Task: estimate the r²SCAN on HSE06 geometries result for the Vac_N–Mg_Si complex in beta-Si3N4 (charge -2, spin 1/2, on the N site with 3 Si at a mean 1.73 Å, about Cs symmetry, nucleus: N with 3 Si at 1.72 to 1.78 Å, 4.5 Å from the atom with the most spin) (remark: in a test radical the isotropic part was over 25% off the all-electron value).
Answer: ¹⁴N Fermi contact hyperfine constant 39.6 MHz and ¹⁴N anisotropic hyperfine constant b (A∥ = a + 2b) 4.07 MHz

Q: What does HSE06 hybrid DFT give for N on Ga's site in wurtzite GaN (P63mc) (charge +3, spin 1/2, about Cs symmetry, nucleus: N with 4 Ga at 1.93 to 1.96 Å, 2.98 Å from the atom with the most spin, mean of 2 alike)?
A: The ¹⁴N Fermi contact hyperfine constant is 4.22 MHz, the ¹⁴N anisotropic hyperfine constant b (A∥ = a + 2b) is 2.37 MHz, the CQ(¹⁴N) is 0.16 MHz, the η_EFG is 0.32, the local spin population from Voronoi analysis is 0.041 electrons and the s-orbital spin population in the atom's PAW sphere is 0.002 electrons.

Q: What does DD-PBE0 on HSE06 geometries give for the point defect Vac_Al in 2H-AlN (charge -2, spin 1/2, about Cs symmetry, nucleus: N with 3 Al at 1.87 to 1.88 Å, with the most spin)?
A: The ¹⁴N Fermi contact hyperfine constant is 29.5 MHz, the ¹⁴N anisotropic hyperfine constant b (A∥ = a + 2b) is 36.9 MHz, the CQ(¹⁴N) is 5.35 MHz and the local spin population from Voronoi analysis is 0.812 electrons.

Task: estimate the r²SCAN on HSE06 geometries result for the point defect Sb_Si in sinoite (Si2N2O) (charge 0, spin 1/2, about C1 symmetry, nucleus: N with 2 Si at 1.71 to 1.72 Å and 1 Sb at 2.02 Å, 2.02 Å from the atom with the most spin) (remark: in a test radical the isotropic part was over 25% off the all-electron value).
Answer: ¹⁴N Fermi contact hyperfine constant 7.60 MHz and ¹⁴N anisotropic hyperfine constant b (A∥ = a + 2b) 1.06 MHz